Simulation summary

- tetragonal Cu2 Sc3 Zn1 (space group P4/mmm, tetragonal): DFT (PBEsol) formation energy from the elements -0.31 eV per atom
- monoclinic Na2 S3 Se1 Sn1 Zr1 (space group Pm, monoclinic): rSCAN (remark: doubtful: it includes the strain energy of another functional's geometry) formation energy from the elements -1.33 eV per atom
- MgCd2HgO4 (space group R3m): DFT (LDA) (remark: doubtful: it includes the strain energy of another functional's geometry) formation energy from the elements -1.28 eV per atom
- tetragonal Na1 P2 Rb1 Zn2 (space group P4mm, tetragonal): hybrid DFT (HSE06) formation energy from the elements -0.45 eV per atom
- monoclinic C2 N2 S2 Zn1 (space group P2_1/c, monoclinic): DFT (LDA) (remark: doubtful: it includes the strain energy of another functional's geometry) formation energy from the elements 0.08 eV per atom
- Bi4Se4Br3Cl (space group Cm): r2SCAN+D3(BJ) formation energy from the elements -0.74 eV per atom
- Sr2Cu3O5 (space group Cmmm): hybrid DFT (HSE06) formation energy from the elements -1.42 eV per atom
- trigonal Al3 As1 Ga3 Sb5 (space group P3m1, trigonal): DFT (LDA) formation energy from the elements -0.16 eV per atom
- orthorhombic Al1 Ta1 Zr4 (space group Amm2, orthorhombic): DFT (r2SCAN) formation energy from the elements -0.11 eV per atom
- monoclinic Al1 Cs2 Te4 V1 (space group C2, monoclinic): DFT (PBEsol) formation energy from the elements -0.64 eV per atom
- CdGeN2 (space group I-4m2): DFT (LDA) formation energy from the elements 0.74 eV per atom
- trigonal C1 N5 Ta5 V1 (space group P3m1, trigonal): BEEF-vdW formation energy from the elements -0.92 eV per atom